Calculated properties

Calculations on tetragonal Tl2PbSnTe4 (I-42m) with r2SCAN+rVV10 yield a net magnetization of 0.00 Bohr magnetons per atom.
Calculations on RbBaIrH6 (F-43m) with DFT (r2SCAN) yield a net magnetization of 0.00 Bohr magnetons per atom.
With DFT-PBE, we obtain for orthorhombic PrRhBi (Pnma) (remark: 4f moments left out) a net magnetization of 0.00 Bohr magnetons per atom.
Calculations on CsCl-type LaZn (Pm-3m) with DFT (r2SCAN) yield a net magnetization of 0.00 Bohr magnetons per atom.
With r2SCAN+rVV10, we obtain for rhombohedral Ag2Lu2MgTe5 (R3m) a net magnetization of 0.00 Bohr magnetons per atom.
With DFT (r2SCAN), we obtain for hexagonal Ti2PtC (P63/mmc) a net magnetization of 0.00 Bohr magnetons per atom.
With DFT-PBE, we obtain for tetragonal CsTl4F5 (I-4) a net magnetization of 0.00 Bohr magnetons per atom.
Calculations on rhombohedral Cu2Fe3PdO8 (R-3m) with DFT (r2SCAN) (remark: the magnetic order is undecided) yield a net magnetization of 0.43 Bohr magnetons per atom.
With r2SCAN+rVV10, we obtain for trigonal Li5In2Te (P3m1) a net magnetization of 0.00 Bohr magnetons per atom.
Calculations on monoclinic RaSrAt4 (P21/m) with r2SCAN+rVV10 yield a net magnetization of 0.00 Bohr magnetons per atom.
Calculations on orthorhombic VW2CrB6 (Amm2) with DFT (r2SCAN) yield a net magnetization of 0.00 Bohr magnetons per atom.
With DFT-PBE, we obtain for tetragonal KInSe2 (I4/mcm) a net magnetization of 0.00 Bohr magnetons per atom.